Simulation summary

formula; system; method; remark; log10 of the relative uptake rate on Ru(0001) versus Si3N4 at 150 °C; log10 of the relative uptake rate on Ru(0001) versus Si3N4 at 250 °C; log10 of the relative uptake rate on Ru(0001) versus Si3N4 at 350 °C
bare Ru(0001) versus amorphous Si3N4 with 4.3 NH2 and 4.3 NH per nm²; "initial uptake of bis(ethylcyclopentadienyl)ruthenium after the inhibitor bis(dimethylamino)dimethylsilane (100 Pa; a layer with a one-molecule gap in each cell wherever it stays), precursor pressure of 10 Pa"; transition-state theory on rev-vdW-DF2//r2SCAN+rVV10 (no better than guessing on published processes); "this method missed its lab check on sticking probabilities; first steps on ideal surfaces, not a film's selectivity; one patch of a glass that a learned potential made; the slab has a lower form; this approach missed its lab check on selectivity; uptake on Ru(0001) may be too high; uptake on Si3N4 is rough"; 24.3; 20.5; 17.6